Cl on O's site in amorphous Ga-Zn oxide (Ga:Zn = 1:2) was studied in HSE06 hybrid DFT (remark: a learned potential made the glass; not checked against measurements; a lower hop is often missed; one hop doesn't show how mobile it is), where its σ over sites of the minimum single-hop migration barrier, Cl at q = +1 equals 0.50 eV. Within r²SCAN+rVV10, the reaction O-Si(SiCl3)Cl2* + iPrOH → O-Si(SiCl3)Cl(OiPr)* + HCl (co-reactant's ligand exchange; following O-H* + Si2Cl6 → O-Si(SiCl3)Cl2* + HCl; the grafted Si is bonded to one O of the surface; SiCl3 = trichlorosilyl) on α-cristobalite SiO₂(101) surface with 4.9 single silanol groups/nm² (1.63 nm² cell) (remark: so low a frequency is only rough) is found to have a lower bound on the magnitude of the unstable-mode frequency at the transition state of 23 1/cm. Within ωB97X-D3(BJ), the gas-phase reaction SiF₃I + HI → SiF₂I₂ + HF is found to have a new Si–I bond length in the first product of 2.38 Å, a Si–I Mayer bond order in the first product (new bond) of 1.24, a Si Hirshfeld charge (first product) of 0.39 e, a H-F distance (new bond, second product) of 0.93 Å and a Mayer bond order of the second product's new hydrogen–fluorine bond of 0.97. The band of the Si-N stretch of NH bonded to Al and Si (mixed with the skeletal bend at Si bonded to three C and N; one mode per cell) at the reacting site after the step N-H* + SiMe3(NMe2) → N-SiMe3* + HNMe2 on NH₂/H-terminated AlN(10-10) (one NH₂ on each surface Al, one H on each surface N) (0.9 nm² cell) was studied in r²SCAN+rVV10 (remark: the product may have lower forms), where its mean internuclear distance r of the bonds taking part in the stretch equals 1.734 Å, its Cartesian IFC between the bonded atoms in the bond direction equals 19.0 eV/Å² and its proportion of the band due to the named motion equals 44 %. An ordered monolayer of the amine C6H7N (R-NH2 → RNH2*, R = phenyl) on bare β-Mo2N(001) (3.69 molecules per nm², 2 per cell) was studied in r²SCAN+rVV10 on rev-vdW-DF2 geometries (remark: not checked against measurements; r2SCAN+rVV10's magnetism here may be an artefact), where its bare-surface work function Φ0 equals 3.80 eV. Within ωB97X-D3(BJ), the reactant complex of the gas-phase abstraction Ru(acac)2(CO)2 + OH → Ru(CH3C(O)CHC(CH2)O)(acac)(CO)2 + H2O (doublet; acac: acetylacetonate) is found to have a C–H distance (bond broken in the reaction) of 1.10 Å, a C-H MBO (bond broken on reaction) of 0.95, an O–H separation for the bond created by the reaction of 2.83 Å and a Mayer bond order of the new O–H bond made by the reaction of 0.00. the reactant complex of the gas-phase protolysis Mo((CH3)3CN)2Cl2 + CH3OH → Mo((CH3)3CN)2(CH3O)Cl + HCl (singlet) was studied in PW6B95-D3(BJ)//ωB97X-D3(BJ) (remark: not checked against measurements), where its enthalpy relative to the separated reactants at 298 K equals -46.5 kJ mol⁻¹. The complex formed by a Zn-for-Sn substitution and a Sb-for-Sn substitution in tetragonal rutile SnO₂ (charge 0, spin 1/2, about Cs symmetry, nucleus: Sn with 6 O at 2.00 to 2.13 Å, 2.13 Å from the atom with the most spin) was studied in DD-PBE0 on HSE06 geometries, where its N↑ − N↓ in the atom's Voronoi cell equals -0.006 electrons. Within HSE06 hybrid DFT, a Br-for-Te substitution in 2H-MoTe₂ (with the pure elements as reservoirs) (remark: not checked against measurements) is found to have a formation energy with the Fermi level at midgap of 0.52 eV, a defect charge state q (EF at midgap) of 1 e, a formation energy E_f of the defect with charge +1 for a Fermi level at the top of the valence band of -0.09 eV, a formation energy E_f of the defect with charge 0 for a Fermi level at the top of the valence band of 0.69 eV and a formation energy E_f of the defect with charge -1 for a Fermi level at the top of the valence band of 1.77 eV. O_i near the a-Al₂O₃/a-In₃GaZn₂O₈ interface (7.3 Å into the amorphous In3GaZn2O8 from interface 2, bonded to 1 In + 1 O + 1 Zn at charge +2, bonded to 2 In + 2 Zn at charge -2) was studied in HSE06 hybrid DFT (remark: one site in one model), where its net magnetic moment (spin only) in charge state +1 equals 1 Bohr magnetons, its shortest bond length of the O atom, to O, charge state +1 equals 1.442 Å, its IAO charge of the O atom, charge state +1 equals -0.54 e and its largest Hirshfeld atomic magnetic moment, on O, in charge state +1 equals 0.80 Bohr magnetons. Ta on Al's site in alpha-Al2O3 (R-3c) (net spin 0 μB at charge +2 and 1 μB at charge +1) was studied in HISS, where its ΔQ (+2/+1) equals 1.19 amu^½ Å and its maximum atomic displacement between charge states +2 and +1 equals 0.11 Å. A C atom (bonded to 3 H and C; one of 6 alike) of intact adsorbed SiH2(NHtBu)2 on OH-terminated amorphous InGaZnO₄ (6.9 OH nm⁻²) (coverage 0.43 per nm²) was studied in HSE06 ΔSCF on r²SCAN+rVV10 geometries (remark: its lab check passed, but had no case like this; one small patch, and a learned potential made the glass; the surface is metastable, as it has a lower form; a bond of the surface opens), where its binding energy Eb of the carbon 1s level with respect to the vacuum level of the surface without adsorbates (calibrated to one measured line) equals 289.70 eV.